DFT results

Task: estimate the PBEsol result for a substitutional C impurity at the P site (CP) in LaCo<sub>2</sub>SiP in I4mm, #107 (sublattice concentration 1/5).
Answer: a-axis length 3.854 Å, cell parameter along the c axis 10.12 Å, average distance from the impurity site to the 4 nearest atoms 1.903 Å and per-atom volume change ΔV/V<sub>0</sub> -1.034 %

Task: estimate the r2SCAN result for a (001) thin film of Mn<sub>2</sub>Zn<sub>5</sub> (approximately 10 Å in thickness, {11-23}-oriented in the parent hexagonal frame, chromium in place of the outermost manganese).
Answer: magnetization M 1.11 μ_B/atom

Q: What does HSE06+D3 give for ordered ZnTe<sub>0.75</sub>Se<sub>0.25</sub> in R-3m, #166?
A: The ρ is 5.537 g/cc, the mean nearest-neighbour distance is 2.548 Å, the a-axis length is 8.473 Å, the cell parameter along the c axis is 20.93 Å, the mean bond length at the Te site for 4-fold coordination is 2.681 Å and the mean bond length at the Se site for 4-fold coordination is 2.509 Å.

Q: What does r²SCAN+rVV10 give for MgY3Ir2 in P4/mmm?
A: The formation energy from the elements is -0.64 eV/atom.

Q: What does r2SCAN give for a (11-20) slab of Ti<sub>2</sub>SnN in R3m, #160 (9.2 Å thick layer)?
A: The mean nearest-neighbour distance is 2.224 Å, the vertical distance between the film's topmost and bottommost nuclei is 8.273 Å and the shortest interatomic distance is 1.925 Å.

Task: estimate the PBEsol result for a (10-10) slab of ScTiIr in P-62m, #189 (3.8 Å thick layer).
Answer: γ<sub>surf</sub> 2.07 J m-2

Task: estimate the mBEEF result for Hf<sub>2</sub>Ir<sub>6</sub>B in Fm-3m, #225.
Answer: theoretical electronic band gap 0.00 eV

Q: What does r²SCAN+rVV10 give for As substituting for N in Ba4N2F in R-3m (1 in 8) (remark: doubtful: it includes the strain energy of another functional's geometry)?
A: The substitution energy E<sub>sub</sub> is -0.09 eV.

Q: What does TASK give for a (11-20) slab of ordered Mg<sub>0.5</sub>Hg<sub>0.5</sub>S in R-3m, #166 (7.9 Å thick layer)?
A: The IP is 6.34 eV.

Task: estimate the r²SCAN+SOC result for the (10-10) surface of Ta5Mo in P-3m1 (8.0 Å film).
Answer: work function φ 3.86 eV

Task: estimate the r2SCAN result for the (11-20) surface of Sc2AsSb in R-3m (3.9 Å film).
Answer: EA 3.99 eV

Task: estimate the PBEsol result for a substitutional Cl impurity at the N site (ClN) in Ti<sub>3</sub>InN in Pm-3m, #221 (x_Cl = 11.1%) (remark: doubtful: the moment doesn't fit the electron count, so bands are partly filled on this k-mesh).
Answer: total magnetization of the cell 3.463 μB and highest spin magnetic moment among all atomic sites 0.152 μB

Task: estimate the OFR2 result for a substitutional Ag impurity at the Pd site (AgPd) (site 2 of 3) in Pd<sub>5</sub>AuAl<sub>6</sub> in P2/m, #10 (sublattice concentration 1/20) (remark: doubtful: it includes the strain energy of another functional's geometry).
Answer: substitution energy E<sub>sub</sub> 1.63 eV

Q: What does HSE06 give for a substitutional Ni impurity at the In site (NiIn) in a sheet of ordered In<sub>0.5</sub>Ga<sub>0.5</sub>Te (sublattice concentration 1/9) (remark: doubtful)?
A: The IP is 5.41 eV.

Task: estimate the WC result for a (100) slab of Ni<sub>4</sub>Au<sub>2</sub>Sn<sub>7</sub> in C2/m, #12 (19.7 Å thick layer).
Answer: work function φ 4.38 eV

Q: What does LDA give for a (11-20) thin film of KCuTe (with a thickness of about 11 Å, orientation given in the ordered crystal's own axes)?
A: The EA is 2.62 eV.